Crystal	Space group	Method	Rigidity modulus [GPa]	Tensile modulus [GPa]
Ba4Mg(CN2)4F2	P21/c	DFT-r2SCAN	26	68